Computed values

formula  symmetry  case  theory  remark  result
disordered RuO2 adlayer on Ru(0001) with surface OH coverage of 3.8 per nm² (model of native RuOx on Ru)  -  reaction O-H* + Ru(tmm)(CO)3 → O-Ru(CO)3(tmm·H)* (Ru(tmm)(CO)3 = tricarbonyl(trimethylenemethane)ruthenium) at a full inhibitor layer of butanethiol (bound by BuSH + OH* → C4H9S* + H2O; 3.8 per nm²), less one molecule per cell,, supercell area of 1.57 nm²  rev-vdW-DF2//r²SCAN+rVV10  not checked against measurements; its electronic state is in doubt; one patch of a glass that a learned potential made; the reference layer relaxed to a lower form  reaction energy before product desorption, relative to the separated reactants 1.04 eV
equilibrium [MoF5(H2O)](aq) + F⁻(aq) ⇌ [MoF6]⁻(aq) + H2O  -  -  PBE0-D3(BJ)/SMD//B3LYP-D4 with 12 explicit outer waters  the same calculation in ωB97M-V/SMD missed its lab check; the method's mean absolute error on like measurements is 2.2 log units  decadic logarithm of the complexation constant at 25 °C 0.4
rutile TiO2 supercell (8 formula units) containing 1 interstitial H plus 1 Al substituting for Ti  -  most stable ordering in the search, (001) layer under +2% equibiaxial strain, P1 phase, a ≤ b along the ideal rutile axes  PBEsol on r²SCAN+rVV10 geometries  not checked against measurements  ⟨Z*aa⟩ of Al 3.57 e; bb component of the Born effective charge tensor averaged over Al sites 3.50 e; average Born effective charge of Al along the c axis 3.92 e; ⟨Z*aa⟩ of Ti 5.44 e; bb component of the Born effective charge tensor averaged over Ti sites 5.62 e; average Born effective charge of Ti along the c axis 6.92 e
β-phase Si3N4(0001) with mixed surface termination, 6.0 NH2 plus 6.0 NH per nm²  -  etch step (*N)SiF3 + NH3(g) → *NH + SiF3(NH2)(g) (NH3 breaking the last Si-N back bond; once the site has reacted with 2 HF), cell area 1.50 nm²  ωB97M-V//r²SCAN+rVV10  not checked against measurements  ΔE_ads before reaction (negative if bound) -0.56 eV; ΔE_rxn (separated reactants → separated products) 0.25 eV; most favorable ΔEr among the sites examined, with reactants and products both at infinite separation 0.10 eV
non-crystalline In-Ga oxide of metal composition In:Ga = 1:2  -  H atom (of a hydroxyl; nearest O at 0.991 and 1.75 Å; its O has In at 2.17 Å (which has 5 O), In at 2.23 Å (6 O)) at interstitial H (charge -1; as a hydroxyl; nearest metals In at 2.6 Å, In at 2.8 Å, Ga at 2.9 Å, Ga at 3.0 Å and Ga at 3.4 Å)  HSE06 on r²SCAN geometries  such values missed their lab check, which had only other elements; a learned potential made the glass; metals trap two of the electrons, and in HSE06 such forms are almost never as stable as charge +1  C_Q(²H) 0.220 MHz; quadrupolar asymmetry 0.06
densified a-SiO2  -  reaction Si-O + H2O → Si-OH + H-O of one molecule with one Si-O bond, at a typical Si–O–Si linkage of 137°, breaking bond 1.62 Å, target Si bonded to 4 O, leaving O to 2 Si  PBE0-D3(BJ) on r²SCAN+rVV10 geometries  not checked against measurements; the glass is a bond-switching model; other bonds change too  reactant complex energy with respect to the isolated molecule and the empty glass -0.35 eV
diffusion of the Sc vacancy along the coincidence interface of Al3Sc(111) with O-terminated α-quartz SiO2(0001)  -  3:4 coincidence cell, rotation angle 30°, SiO2 strained by 1.7% and 1.7%  RPBE  the same calculation in r2SCAN missed its lab check; an idealized interface; a lower structure may exist  defect formation energy at the boundary minus that of the same defect in bulk Al3Sc -1.26 eV
bare tungsten(110)  -  reaction Hf(MeCp)2Me(OMe) → C14H19HfO* + H* (by C-H scission; Hf(MeCp)2Me(OMe) = methoxo(methyl)bis(methylcyclopentadienyl)hafnium) at a full inhibitor layer of pyridine (bound by pyridine → C5H4N* + ½ H2; 4.7 per nm²), supercell area 1.48 nm², p_gas = 10 Pa  transition-state theory on r²SCAN+rVV10  not checked against measurements; a product has no bond to the surface, and might desorb; the inhibitors move aside, over an unknown barrier; with estimated vibrations  log kb (base 10, backward reaction, s⁻¹) at 250 °C -3.6
CHC(O)CHO* → CHC(O)CO* + H* on Cu(111)  -  -  rev-vdW-DF2  not checked against measurements  ΔE_rxn (species adsorbed separately) 0.59 eV
gas-phase reaction Ag(MeCp) → Ag + MeCp  -  -  r²SCAN-D4//PBE0-D3(BJ)  not checked against measurements  enthalpy of bond dissociation at 298 K 136.3 kJ/mol
amorphous Ga-Zn oxide (Ga:Zn = 5:1)  -  Ga atom (bonded to 4 O; 2.33 Å from the defect) at interstitial H (charge -1; as a hydroxyl; nearest metals Ga at 2.3 Å, Zn at 2.8 Å, Ga at 3.0 Å, Ga at 3.1 Å and Ga at 3.1 Å)  r²SCAN  not checked against measurements; a learned potential made the glass; metals trap two of the electrons, and in HSE06 such forms are almost never as stable as charge +1; without the cell's charged background, about 0.2 eV higher per unit of positive charge; with the core hole its sign may differ  initial-state Ga 1s binding energy relative to the average for gallium in the defect-free film 0.26 eV; change in the atom's initial-state Ga 1s binding energy on introducing the defect -0.15 eV
polar orthorhombic (Pca21) ZrO2 with S on 3.12% of the anion sites  -  unstrained Zr32O62S2 supercell  r²SCAN+rVV10  -  mean Zr charge state from Bader partitioning, positive for electron loss 2.67 e; mean O charge state from Bader partitioning, positive for electron loss -1.34 e; mean S charge state from Bader partitioning, positive for electron loss -1.13 e
zinc-blende Si0.5Ge0.5  -  native Si interstitial, ordered compound, not a random alloy, M_tot(q = +2) = 0 μB, M_tot(q = +1) = 1 μB  HISS  it has rearranged away from the named sites; one charge is never the lowest (negative U); one vibration describes it poorly; such values missed their lab check  HR factor, q = +2, starting at the q = +1 geometry 47; effective vibrational energy ħΩ of the charge +2 state along the +2/+1 configuration coordinate 21 meV; HR factor, q = +1, starting at the q = +2 geometry 8.5; effective vibrational energy ħΩ of the charge +1 state along the +2/+1 configuration coordinate 12 meV
amorphous Al2O3 with 7.2 OH per nm²  -  Mo(CO)6 adsorbed on a full inhibitor layer of methanethiol (bound by MeSH + OH* → CH3S* + H2O; 4.5 per nm²), less one molecule per cell,, 1.11 nm² cell  transition-state theory on rev-vdW-DF2//r²SCAN+rVV10  not checked against measurements; one patch of a glass that a learned potential made; the slab has a lower form; with estimated vibrations  Arrhenius activation energy of molecular desorption at 250 °C 0.44 eV; log10 k_des (k_des in s⁻¹) for desorption of the intact molecule at 150 °C 11.2; log10 k_des (k_des in s⁻¹) for desorption of the intact molecule at 250 °C 12.2; log10 k_des (k_des in s⁻¹) for desorption of the intact molecule at 350 °C 12.9
proton sitting on O at the 180° domain wall parallel to (010) in the polar orthorhombic Pca2₁ phase of HfO2  -  Pbca-type wall with reversed tetragonal displacements and in-register polar layers, defect of charge +1 at fractional coordinates (0.25, 0.25, 0.25) of the nonpolar parent, 4-fold oxygen site, wall area per defect 53 Å²  r²SCAN+rVV10  the proton changes its anion as the wall passes  min. H bond length (most stable DW site) 1.03 Å; QB(H), lowest-energy site at the wall 0.60 e; distance from H to its nearest bonded neighbour in the preferred domain 1.02 Å; q_Bader(H) in the preferred domain 0.60 e
elementary step SiH4* → SiH3* + H* on O-covered Ru(0001) with 7.9 preadsorbed O atoms per nm²  -  A = 1.02 nm²  RPBE//rev-vdW-DF2  -  reverse activation barrier from the separately adsorbed products 0.10 eV; ETS − E(gas-phase reactant) -1.00 eV
amorphous Si44O66 cell representing SiOₓ at x = 1.5  -  reaction Si-Si + NH3 → Si-NH2 + H-Si of one molecule with one Si-Si bond, single reaction site chosen for low ETS, 2.42 Å bond, first shell of attacked Si: 2 O and 2 Si, of leaving Si: 2 O and 2 Si, θ at the leaving atom = 101°, 105° and 125° relative to the bond  PBE0-D3(BJ) on r²SCAN+rVV10 geometries  the glass is a bond-switching model  calculated band gap at Γ of the host cell before the molecule is added 4.65 eV; calculated cell bandgap at the Γ point with the molecule adjacent, prior to reaction 4.00 eV; calculated Eg(Γ) of the product cell 4.91 eV
wurtzite-structure Al0.75Sc0.25N containing 8.33 at.% magnesium and 8.33 at.% titanium relative to total cations  -  cell and ions relaxed to zero stress, single Al28Sc12Ti4Mg4N48 SQS cell  r²SCAN+rVV10  not checked against measurements  a lattice parameter 3.270 Å; lattice parameter c 4.978 Å
zirconium trialuminide (Al3Zr)  #139  Si substituting for Al, Wyckoff position 4e (Al), D0_23 phase  RPBE + defect scattering theory  not checked against measurements  direction-averaged residual resistivity per atomic percent in the dilute limit 3.45 μΩ cm per at.%
rutile MgF2  P42/mnm  Y on Mg's site  HSE06  a further charge may be stable; this method missed its lab check  highest stable charge state 1 e; lower limit of the stable charge states 0.00 e
2H-molybdenum ditelluride  #194  W substituting for Mo, under the most favourable growth conditions for the dopant, Δμ_W = 0 eV and Δμ_Mo = -0.58 eV relative to the elemental phases  r²SCAN+rVV10 with HSE06 band edges  not checked against measurements  formation energy E_f of the defect with charge 0 for a Fermi level at the top of the valence band 0.07 eV; formation energy with the Fermi level at midgap 0.07 eV
nickel monoaluminide (NiAl)  #221  jump of one matrix nickel atom into an adjacent vacant nickel site, jump vector (1, 0, 0) in fractional coordinates, jump length 2.86 Å  PBEsol + a wind-force scattering model  the same calculation in r2SCAN missed its lab check; its sign is often wrong in transition metals  electron-wind coefficient K = Z*_wind ρ for current along the jump (negative for a push along the electron flow) -147 uOhm cm
an O vacancy near the interface of amorphous Al2O3 on amorphous InGa3Zn2O8  -  6.5 Å into the amorphous InGa3Zn2O8 from interface 2, at a site bonded to 1 Ga + 2 In + 1 Zn  r²SCAN  one site in one model; a nearby site is lower; a lower state of another sort isn't counted; not converged with the cell's size; a lower structure may be missing; the same calculation in HSE06 missed its lab check  U_eff (q = +1) -1.37 eV
Tc + Cd system (two neutral atoms in free space)  -  energy: CM frame, scattering: classical, potential: repulsive part, state: lowest found  scalar-relativistic LDA  not checked against measurements  momentum transfer cross-section σmt at a collision energy of 100 eV 5.03 Å²; momentum transfer cross-section σmt at a collision energy of 300 eV 3.19 Å²; momentum transfer cross-section σmt at a collision energy of 1000 eV 1.83 Å²; momentum transfer cross-section σmt at a collision energy of 3000 eV 1.00 Å²